Simulation summary

According to HSE06, BeCdSSe (space group P3m1, no. 156) has a calculated smallest direct gap of 2.045 eV and a hole mass (harmonic mean over directions) of 0.444 m_e.

At the r2SCAN+rVV10+SOC level, neutral V_Zr (site 3 of 3) in Zr3Ta2AlC2 (space group P3m1, no. 156) (32-atom cell, chemical potentials of the pure elements) shows a formation energy of 4.68 eV.

According to HSE06, Ta_V in silver metavanadate (AgVO3) (space group C2/c, no. 15) (1 in every 8 substituted) has a substitution energy of -0.90 eV.

At the PBEsol level, the (100) surface of LiBaBi (space group P4/nmm) (14.9 Å film) shows an electron affinity of 2.12 eV.

According to PBEsol, a (100)-cut slab of MnPd2Ga (~8 Å thick ({110} of the parent tetragonal lattice), outermost Ga replaced by Al) has a net magnetic moment of 1.08 μB per atom.

At the HSE06 level, Ru_Y in rock-salt yttrium mononitride (with 6.25% ruthenium) (remark: doubtful: the run may have ended in a false, metastable or unconverged electronic or spin state) shows a calculated widest gap near the Fermi level of 0.705 eV and a calculated gap between filled and empty levels of 0.000 eV. Experimentally, undoped YN (Fm-3m) has a band gap of 1.5 eV.

At the GAM level, VRh5 (space group Amm2, no. 38) shows a density of states within about 0.4 eV of the Fermi level of 1.222 states/eV per atom.

At the MS1 level, As substituting for Si in Sn3Ge8Si (space group P3m1) (1 in 4) (remark: doubtful: it includes the strain energy of another functional's geometry) shows a substitution energy of 0.10 eV.

According to r2SCAN+SOC, Ta5WAl2C4 (space group P-3m1, no. 164) has a density of states within about 0.4 eV of the Fermi level of 0.300 states/eV per atom.

At the SevenNet-l3i5 (machine-learned potential) level, neutral V_F in CsAgPbF6 (space group P312, no. 149) (27-atom cell, chemical potentials of the pure elements) shows a formation energy of 2.55 eV.

According to HSE06, a neutral Pd-on-Ag antisite (site 3 of 3) in Pd3Ag5 (space group Cmmm) (32-atom cell) has a density of states within about 0.4 eV of the Fermi level of 0.256 states/eV per atom.

At the HSE06 level, a (100)-cut slab of NiAgZn4 (~13 Å slab cut parallel to the {001} planes of the tetragonal parent structure) shows a work function of 3.69 eV.

At the SevenNet-0 (machine-learned potential) level, Au2Ag2SnBi (space group I4mm, no. 107) shows a shear modulus (Hill average) of 7.95 GPa, a Young's modulus (Hill average) of 22.97 GPa, an elastic constant C11 of 83.03 GPa, an elastic constant C12 of 66.85 GPa, an elastic constant C13 of 61.84 GPa and an elastic constant C33 of 81.26 GPa.

At the MACE-MPA-0 (machine-learned potential) level, Co5GaBC (space group Imm2) shows a bulk modulus of 207 GPa.

According to LDA, the CaLaAgSe3 (010) surface (space group P21/m, no. 11) (d_slab = 8.3 Å) has an electron affinity of 3.94 eV.

At the PBEsol level, Sb substituting for Ge in Li2MgGeS4 (space group I-4) (1 in 5) shows a net spin moment of the cell of 1 μB and a largest spin moment on one atom of 0.139 μB.